Simulation summary

At the r²SCAN+D4 level, NbS2I2 (space group No. 12) shows a volume of 30 Å³ per atom.

According to r²SCAN+U, YWO4 (space group Cmmm) has a formation energy of -2.9 eV per atom.

According to GGA-PBEsol, N in an interstitial position (N_i) in ScY2Si2 (space group No. 127) has a binding energy of one added N atom of 3.51 eV, a volume that one added N atom takes up of 1.3 Å³ and a change of the cell's net moment with one N atom added of 0.00 μB.

According to HSE, TaThAlO6 (space group No. 19) has a formation energy of -3.3 eV per atom.

According to r²SCANh, Sc2TeSe2 (space group No. 71) has a formation energy of -1.8 eV per atom.

According to r²SCAN, Hf6Nb43Ge23 (space group Pm) has a magnetic moment of 0.0 μB per atom.

According to r²SCAN, BeZnGe2N4 (space group No. 82) has a volume of 10 Å³ per atom.

At the HSE level, full-Heusler TiRu2Ge shows a formation energy of -1.0 eV per atom.

At the GGA-PBEsol level, TiZn7Mg24S32 (space group No. 221) (remark: the magnetic order is undecided) shows a largest atomic moment of 0.75 μB, a magnetisation of 0.01 T, a size of the spin polarisation at Fermi level of 84 % and a lead of parallel spins over the best other order of 1 meV per magnetic atom.

According to G₀W₀@r²SCAN, half-Heusler RhScTe has a computed band gap by G0W0 of 0.79 eV.

At the r²SCAN+rVV10 level, BiCe2O6 (space group No. 139) shows a shear modulus of 71 GPa and a Young's modulus of 189 GPa.

According to r²SCAN, Ti3O2N2 (space group No. 65) has a magnetic moment of 0.0 μB per atom.

At the r²SCAN+rVV10 level, the (01-12) AuFr2 surface (space group No. 164) shows a work function of 1.9 eV.

At the r²SCAN level, Ru3Sn11Co5Te13 (space group No. 2) (slab: large) shows an adsorption energy of F by r2SCAN of -0.85 eV.

According to r²SCAN+rVV10, TiBiSrO3F3 (space group No. 7) has a formation energy of -3.2 eV per atom.

According to r²SCAN, TaSrNaSiO6 (space group No. 216) has an electronic permittivity by r2SCAN of 4.05.

According to r²SCAN, the (010) C49 HfGe2 surface has a surface energy of 1.3 J/m².

At the r²SCAN level, the (310) V26Th surface (space group No. 229) shows a work function of 3.6 eV.

At the GGA-PBEsol level, Cu3Au-type SnPt3 shows a magnetic moment of 0.0 μB per atom.

According to r²SCAN+rVV10, Zn4HgTe5 (space group No. 160) has a formation energy of -0.4 eV per atom.

At the r²SCAN level, the (001) surface of PtCd (space group Pmma) shows a surface energy of 1.0 J/m².

According to r²SCANh, Ta16Ca7PoO48 (space group No. 121) has a computed band gap of 1.6 eV.

At the r²SCAN level, the (001) Cu2Gd4O surface (space group No. 139) shows a work function of 2.4 eV.

At the r²SCAN+rVV10 level, GeSi (space group P-6m2) shows a magnetic moment of 0.0 μB per atom.

According to HSE, Al3BN4 (space group No. 8) has a computed least direct gap of 5.31 eV.

At the r²SCAN level, the (001) Ga2Ta6Ge9As surface (space group No. 5) shows a surface energy of 1.4 J/m².

At the r²SCAN level, Ta4Hg2GaC2 (space group P63/mmc) shows a formation energy of -0.4 eV per atom.

At the r²SCAN level, Zn3Sr4Si3O13 (space group No. 218) shows a shear modulus of 16 GPa and a Young's modulus of 46 GPa.

According to r²SCAN, ReB2-type MnB2 (space group P63/mmc) has a magnetic moment of 0.0 μB per atom. Experiment gives MnB2 (AlB2 type, P6/mmm) a saturation moment per atom of 0.0833 μB (bulk magnetic measurements).

According to G0W0 with spin-orbit coupling, BiBeSrH (space group No. 166) has a computed band gap of 0.9 eV.

According to DD-r²SCANH with spin-orbit coupling, Tl2CdO2 (space group P63mc) has an excess of the least direct gap over the band gap by DD-r2SCANH of 0.83 eV.

At the r²SCAN+rVV10 level, AgTa4Se2 (space group No. 139) shows a volume of 18 Å³ per atom.